Computed values

formula & case & theory & remark & result \\
\hline
methylated amorphous SiO2 (a model of SiOCH), with 2.8 Si-CH3 and 1.4 OH per nm² & reaction O-H* + Ru(EtCp)(NC4H4) → O-Ru(EtCp)* + pyrrole (Ru(EtCp)(NC4H4) = (ethylcyclopentadienyl)(pyrrolyl)ruthenium) at a full inhibitor layer of (dimethylamino)trimethylsilane (bound by SiMe3(NMe2) + H* → SiC3H9* + C2H7N; 0.7 per nm²), 1.45 nm² cell, gas at 10 Pa & transition-state theory on ωB97M-V//r2SCAN+rVV10 & not checked against measurements; one patch of a glass that a learned potential made; the slab may have a lower form; with estimated vibrations & Arrhenius activation energy for desorption of the gaseous product at 250 °C 0.82 eV; 250 °C desorption rate constant of the gaseous product, as log10(k/s⁻¹) 9.6 \\
non-crystalline InGaZnO$_4$ & In atom (bonded to 6 O; 3.23 Å from the defect) at interstitial H (charge -1; as a hydroxyl; nearest metals Ga at 2.6 Å, Zn at 2.6 Å, Zn at 2.8 Å, In at 2.9 Å and In at 3.1 Å) & r2SCAN & not checked against measurements; a learned potential made the glass; metals trap two of the electrons, and in HSE06 such forms are almost never as stable as charge +1; without the cell's charged background, about 0.2 eV higher per unit of positive charge; with the core hole its sign may differ & initial-state ΔBE(In 1s) vs. the In mean in the defect-free film 0.27 eV; change in the atom's initial-state In 1s binding energy on introducing the defect -0.09 eV \\
HfO$_2$(001) (monoclinic, clean surface) & ordered monolayer of the phosphonic acid C11H25O4P (R-PO(OH)2 → RPO3H* + H*, R = 11-hydroxyundecyl, H* on a surface anion) & rev-vdW-DF2 & this kind of calculation missed its lab check; at one density or more, includes a rearrangement of the surface; at one density or more, protons moved, so the layer isn't quite the equation's product & surface density that minimises the energy per molecule, of the two values 2.53 and 3.79 2.53 molecules/nm² \\
step MoCl$_5$* + H* → MoCl$_4$* + HCl* on Mo$_5$Si$_3$(110) with Si termination & - & harmonic transition-state theory on rev-vdW-DF2 & this method missed its lab check on barriers; a bond is so stretched that an adsorbate may be little more than its pieces; only an estimate, as no saddle converged; further bonds break past the saddle & log10 of the reverse rate constant in s⁻¹ at 300 °C, per site at unit coverages 0.0 \\